| Compound | Symmetry | Case | Theory | Remark | Result |
|---|---|---|---|---|---|
| AlSc | Pm-3m, cubic | Re impurity, chemical-potential range limited by precipitation of the pure elements or by vacancies forming spontaneously, without other compounds as competing phases | RPBE on r²SCAN geometries | the same calculation in r2SCAN missed its lab check | equilibrium activation energy Q for diffusion via Al vacancies in the Sc-rich limit, measured from its lowest-energy site 3.12 eV; equilibrium activation energy for diffusion by the Al vacancy mechanism, relative to its most stable site (Al-rich limit) 3.98 eV |
| RhAl | Pm-3m | dissolved Au, rich limits set by the pure elements or spontaneous vacancies, ignoring other compounds | r²SCAN | this method missed its lab check | equilibrium activation energy Q for diffusion via Al vacancies in the Rh-rich limit, measured from its lowest-energy site 2.76 eV; equilibrium activation energy for diffusion by the Al vacancy mechanism, relative to its most stable site (Al-rich limit) 6.21 eV |
| PtAl2 | Fm-3m | dissolved Cd, rich limits set by the pure elements or spontaneous vacancies, ignoring other compounds | r²SCAN | this method missed its lab check | equilibrium activation energy Q for diffusion via Al vacancies in the Pt-rich limit, measured from its lowest-energy site 1.85 eV; equilibrium activation energy for diffusion by the Al vacancy mechanism, relative to its most stable site (Al-rich limit) 4.16 eV |
| AuAl2 | Fm-3m | dissolved Hf, rich limits set by the pure elements or spontaneous vacancies, ignoring other compounds | optB86b-vdW on r²SCAN geometries | the same calculation in r2SCAN missed its lab check | equilibrium activation energy Q for diffusion via Al vacancies in the Au-rich limit, measured from its lowest-energy site 1.90 eV; equilibrium activation energy for diffusion by the Al vacancy mechanism, relative to its most stable site (Al-rich limit) 2.56 eV |